## a-SiO<sub>2</sub> with 4.1 surface OH sites per nm², band of the N-C stretch of CH2 bonded to C and N (mixed with the N-C stretch of CH3 bonded to N; 2 modes per cell) at the reacting site after the step O-H* + O-Hf(NEtMe)3* → (O)2Hf(NEtMe)2* + HNEtMe (earlier: Hf(NEtMe)4 binds at O-H and loses NEtMe as HNEtMe), in-plane cell area of 1.5 nm²
DFT-PBEsol results
remark: not checked against measurements; one small patch, and a learned potential made the glass; the product may have lower forms; rough, from few k-points
absolute IR intensity A per cell (E ∥ surface, both directions summed): 100 km/mol

## Si(111), with one OH on each top Si atom, band of the torsion of OH bonded to Si (2 modes per cell) at the reacting site before the step O-H* + MoO2Cl2 → O-MoO2Cl* + HCl, 1.2 nm² cell
DFT-PBEsol results
remark: not checked against measurements; an idealized termination; less sure, as it couples to atoms that were held; rough, from few k-points
absolute IR intensity A per cell (E ∥ surface, both directions summed): 5.3 km/mol

## β-Si<sub>3</sub>N<sub>4</sub>(0001) with 6.0 NH<sub>2</sub>/nm² and 6.0 NH/nm², band of the free N-H stretch of hydrogen-bonded NH2 bonded to Hf and Si (the higher in wavenumber of 2 such; one mode per cell) at the reacting site after the step N-HfCl(NH2)2* + NH3 → N-Hf(NH2)3* + HCl (earlier: HfCl4 binds at N-H and loses Cl as HCl, then NH3 replaces the grafted group's Cl with NH2, releasing HCl (twice)), in-plane cell area of 1.5 nm²
DFT-PBEsol results
remark: not checked against measurements; the product may have lower forms
integrated IR absorption intensity per cell, polarised along the surface normal: 3.1 km/mol